Relaxed structures from a DFT study of Sc on Al's site next to Sc on Al's site in AlN (P63mc)

They can include metastable forms, forms that only their symmetry keeps from distorting, and reference structures, such as a clean host or a free molecule. Many lattices were held, and may come from another functional. Learned potentials proposed many of the starting structures, and made any amorphous part.

A supercell with the defect (78 Al, 80 N and 2 Sc atoms), relaxed in r2SCAN:
160
Lattice="-12.4285 0 0 6.2142 -5.3817 9.9579 -1.5536 13.4542 0" pbc="T T T"
Al -9.301 1.849 0.003
Al -3.112 1.804 0.001
Al -10.873 4.492 0
Al -7.752 4.499 0.004
Al -4.668 4.481 0.001
Al -1.564 4.499 0.003
Al -9.31 7.159 0.007
Al -6.211 7.177 0.007
Al -3.124 7.155 0.005
Al -7.761 9.861 0
Al -9.273 12.545 0.001
Al -6.219 12.558 0.004
N -1.7 -0.811 1.847
N -1.556 9.689 1.845
N -7.741 -0.897 1.898
N -4.688 -0.891 1.9
N -10.745 -0.82 1.937
N -9.301 1.826 1.901
N -6.217 1.797 1.897
N -3.128 1.823 1.897
N -0.003 1.798 1.899
N -10.87 4.477 1.901
N -7.759 4.498 1.907
N -4.672 4.485 1.904
N -1.556 4.482 1.9
N -3.127 7.136 1.906
N 0.016 7.14 1.897
N -9.316 7.168 1.909
N -6.214 7.179 1.909
N -10.873 9.859 1.9
N -7.766 9.863 1.906
N -4.66 9.867 1.905
Sc -1.573 11.646 2.448
Al -10.849 0.944 2.504
Al -7.765 0.898 2.486
Al -4.667 0.903 2.487
Al -1.584 0.934 2.487
Al -9.31 3.604 2.494
Al -6.218 3.585 2.49
Al -3.116 3.601 2.489
Al -0.001 3.593 2.491
Al -10.866 6.264 2.492
Al -7.76 6.284 2.504
Al -4.677 6.267 2.503
Al -1.553 6.27 2.486
Al -3.124 8.92 2.487
Al 0.015 8.922 2.486
Al -9.318 8.962 2.492
Al -6.214 8.966 2.5
Al -10.827 11.658 2.504
Al -7.766 11.658 2.495
Al -4.705 11.671 2.49
N -9.31 -1.798 4.402
N -6.213 -1.791 4.391
N -3.109 -1.788 4.388
N -7.769 0.896 4.387
N -4.66 0.898 4.388
N -1.555 0.901 4.388
N 1.555 0.911 4.401
N -9.319 3.593 4.392
N -6.217 3.583 4.389
N -3.106 3.589 4.386
N -0.001 3.59 4.389
N -7.762 6.283 4.411
N -4.67 6.278 4.411
N -1.552 6.276 4.384
N 1.556 6.275 4.39
N -9.323 8.968 4.389
N -6.213 8.966 4.408
N -3.105 8.967 4.384
N 0 8.966 4.387
N -0.004 -1.797 4.517
Al -7.764 -0.895 4.986
Al -4.662 -0.894 4.982
Al -1.566 -0.885 5.009
Al 1.567 -0.888 4.996
Al -9.317 1.797 4.982
Al -6.215 1.789 4.978
Al -3.109 1.796 4.979
Al -0.002 1.797 4.984
Al -7.766 4.481 4.982
Al -4.661 4.474 4.973
Al -1.554 4.484 4.978
Al 1.553 4.482 4.979
Al -9.325 7.177 4.98
Al -6.215 7.177 5.018
Al -3.101 7.174 4.972
Al 0.001 7.172 4.976
Al -1.552 9.849 5.01
Al -7.774 9.872 4.973
Al -4.651 9.873 4.972
Al 1.552 9.865 4.982
N -6.228 -3.572 6.861
N -3.089 -3.573 6.863
N 0.002 -3.602 6.901
N 3.102 -3.586 6.88
N -7.77 -0.892 6.881
N -4.66 -0.897 6.88
N -1.559 -0.885 6.897
N 1.563 -0.891 6.893
N -6.214 1.786 6.876
N -3.105 1.789 6.876
N -0.001 1.795 6.881
N 3.106 1.788 6.876
N -7.771 4.47 6.879
N -4.655 4.463 6.861
N -1.553 4.483 6.878
N 1.55 4.481 6.874
N -9.333 7.18 6.877
N -3.092 7.18 6.861
N -0.001 7.176 6.87
N -6.216 7.176 6.961
Al -4.613 6.248 7.439
Al -6.213 9.029 7.439
Al -6.218 -1.782 7.47
Al -3.104 -1.783 7.477
Al 0.002 -1.793 7.457
Al 3.108 -1.791 7.473
Al -7.77 0.899 7.471
Al -4.658 0.896 7.469
Al -1.552 0.902 7.479
Al 1.552 0.897 7.473
Al -6.208 3.578 7.459
Al -3.1 3.577 7.47
Al -0.001 3.586 7.472
Al 3.095 3.575 7.464
Al -7.81 6.254 7.472
Al -1.547 6.276 7.466
Al 1.54 6.273 7.461
Al -3.108 8.965 7.473
Al 0.003 8.964 7.475
Al 3.105 8.979 7.46
N -4.658 -4.288 9.307
N -4.498 6.182 9.306
N -1.56 -4.489 9.374
N 1.556 -4.485 9.373
N 4.661 -4.467 9.355
N -6.229 -1.754 9.367
N -3.089 -1.754 9.371
N 0 -1.797 9.365
N 3.104 -1.787 9.371
N -4.654 0.899 9.367
N -1.542 0.901 9.375
N 1.543 0.887 9.371
N 4.655 0.906 9.371
N 3.072 3.548 9.354
N -6.201 3.578 9.354
N -3.083 3.554 9.37
N 0 3.583 9.37
N 4.515 6.192 9.373
N -1.525 6.27 9.362
N 1.514 6.269 9.351
Sc -6.181 7.198 9.838
Al 4.632 4.405 9.931
Al 3.031 7.191 9.932
Al 0 -3.586 9.955
Al -6.231 -3.536 9.954
Al -6.21 1.785 9.957
Al -4.628 4.443 9.953
Al 1.548 4.481 9.954
